First-principles data

## gas-phase ion-pair formation e⁻ + SiH3(NMe2) → SiH3⁻ + NMe2⁺ + e⁻
r2SCAN-D4//ωB97X-D3(BJ) results
remark: not checked against measurements; a ground state's spin is unsure; the ion is taken intact, though it has a lower isomer
0 K thermochemical threshold energy: 10.78 eV

## electron-induced heterolysis of gas-phase Ga(NH3) into the Ga anion and the NH3 cation
PBE0-D3(BJ)//ωB97X-D3(BJ) results
remark: not checked against measurements; an atom's spin-orbit lowering may be too small
0 K thermochemical threshold energy: 10.09 eV

## gas-phase dissociative electron attachment e⁻ + SiH2(OMe)2 → SiH2(OMe)⁻ + OCH3
PBE0-D3(BJ)//ωB97X-D3(BJ) results
remark: not checked against measurements
0 K thermochemical threshold energy: 3.51 eV

## gas-phase dissociative ionization e⁻ + IrCp(CO)(PMe3) → IrCp(CO)⁺ + PMe3 + 2 e⁻
PBE0-D3(BJ)//ωB97X-D3(BJ) results
remark: not checked against measurements
0 K thermochemical threshold energy: 10.13 eV

## the gas-phase dissociative electron attachment e⁻ + CrI2 → CrI⁻ + I
ωB97M-V//ωB97X-D3(BJ) results
remark: not checked against measurements; a ground state's spin is unsure
0 K thermochemical threshold energy: 1.05 eV

## gas-phase dissociative electron attachment e⁻ + SiCl3(NEt2) → SiCl2(NEt2) + Cl⁻
B2GP-PLYP-D3(BJ)//ωB97X-D3(BJ) results
remark: not checked against measurements
0 K thermochemical threshold energy: 1.17 eV

## the gas-phase dissociative ionization e⁻ + CHF2O → COF2 + H⁺ + 2 e⁻, parent molecule: difluoromethoxy radical
CCSD(T)//ωB97X-D3(BJ) results
remark: not checked against measurements
0 K thermochemical threshold energy: 13.76 eV

## W(CO)2⁻ + PH3⁺ ion-pair channel of gas-phase W(CO)2(PH3) under electron impact
PBE0-D3(BJ)//ωB97X-D3(BJ) results
remark: not checked against measurements
0 K thermochemical threshold energy: 10.20 eV

## the gas-phase dissociative ionization e⁻ + SiMe2F → SiMe2⁺ + F + 2 e⁻
r2SCAN-D4//ωB97X-D3(BJ) results
remark: not checked against measurements
0 K thermochemical threshold energy: 13.26 eV

## gas-phase dissociative ionization e⁻ + Co(CO)2(NO)(NCMe) → Co(CO)2(NO) + MeCN⁺ + 2 e⁻, NCMe: acetonitrile
ωB97M-V//ωB97X-D3(BJ) results
remark: not checked against measurements; spin-contaminated
0 K thermochemical threshold energy: 12.74 eV

## gas-phase dissociative electron attachment e⁻ + Mg(OH)(OEt) → Mg(OH) + OEt⁻
ωB97M-V//ωB97X-D3(BJ) results
remark: not checked against measurements
0 K thermochemical threshold energy: 2.49 eV

## gas-phase dissociative ionization e⁻ + HfCl4(SMe2) → HfCl4 + Me2S⁺ + 2 e⁻
r2SCAN-D4//ωB97X-D3(BJ) results
remark: not checked against measurements
0 K thermochemical threshold energy: 9.14 eV

## gas-phase dissociative electron attachment e⁻ + SiH2Me → SiH2 + CH3⁻
PBE0-D3(BJ)//ωB97X-D3(BJ) results
remark: not checked against measurements
0 K thermochemical threshold energy: 3.00 eV

## NCl⁻ formation by electron attachment to gas-phase NHCl with loss of a neutral hydrogen atom
CCSD(T)//ωB97X-D3(BJ) results
remark: not checked against measurements
0 K thermochemical threshold energy: 2.63 eV

## the gas-phase dissociative ionization e⁻ + ZrCpBr → ZrCp + Br⁺ + 2 e⁻
r2SCAN-D4//ωB97X-D3(BJ) results
remark: not checked against measurements; a ground state's spin is unsure
0 K thermochemical threshold energy: 16.74 eV

## the gas-phase dissociative electron attachment e⁻ + IrH(CO)2 → Ir(CO)2⁻ + H
r2SCAN-D4//ωB97X-D3(BJ) results
remark: not checked against measurements
0 K thermochemical threshold energy: 0.65 eV

## gas-phase dissociative electron attachment e⁻ + MoO2(OEt) → MoO2 + OEt⁻
r2SCAN-D4//ωB97X-D3(BJ) results
remark: not checked against measurements
0 K thermochemical threshold energy: 2.87 eV

## gas-phase dissociative ionization e⁻ + IrMeCl2 → IrMeCl + Cl⁺ + 2 e⁻
PBE0-D3(BJ)//ωB97X-D3(BJ) results
remark: not checked against measurements; a ground state's spin is unsure
0 K thermochemical threshold energy: 16.68 eV

## gas-phase reaction e + SiOClBr → SiClBr + O⁺ + 2e
r2SCAN-D4//ωB97X-D3(BJ) results
remark: not checked against measurements
0 K thermochemical threshold energy: 19.30 eV

## gas-phase dissociative ionization e⁻ + Ni(dmamp) → Ni + dmamp⁺ (rearranged) + 2 e⁻, dmamp: 1-dimethylamino-2-methyl-2-propoxo
ωB97M-V//ωB97X-D3(BJ) results
remark: not checked against measurements; the double hybrid and the other functionals disagree
0 K thermochemical threshold energy: 8.39 eV

## gas-phase dissociative attachment (e + WF5(NH2) → NH2 + WF5⁻)
r2SCAN-D4//ωB97X-D3(BJ) results
remark: not checked against measurements
0 K thermochemical threshold energy: 1.41 eV

## the gas-phase ion-pair formation e⁻ + HfEt(NMe2)3 → Hf(NMe2)3⁺ + C2H5⁻ + e⁻
B2GP-PLYP-D3(BJ)//ωB97X-D3(BJ) results
remark: not checked against measurements
0 K thermochemical threshold energy: 8.73 eV

## the gas-phase dissociative electron attachment e⁻ + RuI2(CO)2 → RuI(CO)2⁻ + I
r2SCAN-D4//ωB97X-D3(BJ) results
remark: not checked against measurements
0 K thermochemical threshold energy: -0.53 eV

## the gas-phase dissociative electron attachment e⁻ + AlBr → Al + Br⁻
CCSD(T)//ωB97X-D3(BJ) results
remark: not checked against measurements
0 K thermochemical threshold energy: 1.20 eV

## the gas-phase dissociative ionization e⁻ + SiH3(OSiMe3) → SiH3 + OSiMe3⁺ (rearranged) + 2 e⁻
r2SCAN-D4//ωB97X-D3(BJ) results
remark: not checked against measurements
0 K thermochemical threshold energy: 11.30 eV

## gas-phase dissociative ionization e⁻ + InMeBr → InMe + Br⁺ + 2 e⁻
ωB97M-V//ωB97X-D3(BJ) results
remark: not checked against measurements
0 K thermochemical threshold energy: 13.90 eV

## gas-phase dissociative electron attachment e⁻ + MoCp(NH2)2 → MoCp(NH2)⁻ + NH2
B2GP-PLYP-D3(BJ)//ωB97X-D3(BJ) results
remark: not checked against measurements; a ground state's spin is unsure; spin-contaminated; an electronic state is unsure
0 K thermochemical threshold energy: 2.98 eV

## gas-phase reaction e + SiI3 → SiI2 + I⁺ + 2e
ωB97M-V//ωB97X-D3(BJ) results
remark: not checked against measurements
0 K thermochemical threshold energy: 11.71 eV

## gas-phase dissociative electron attachment e⁻ + TiF(NMe2) → Ti(NMe2)⁻ + F
B2GP-PLYP-D3(BJ)//ωB97X-D3(BJ) results
remark: not checked against measurements
0 K thermochemical threshold energy: 5.88 eV

## gas-phase reaction e + SbO2F → SbOF + O⁺ + 2e
B2GP-PLYP-D3(BJ)//ωB97X-D3(BJ) results
remark: not checked against measurements
0 K thermochemical threshold energy: 15.68 eV

## WFCl4⁻ formation by electron attachment to gas-phase WFCl5 with loss of a neutral chlorine atom
ωB97M-V//ωB97X-D3(BJ) results
remark: not checked against measurements; far from the other functionals
0 K thermochemical threshold energy: -1.39 eV

## gas-phase dissociative attachment (e + AlF(OH)2 → OH + AlF(OH)⁻)
CCSD(T)//ωB97X-D3(BJ) results
remark: not checked against measurements
0 K thermochemical threshold energy: 3.83 eV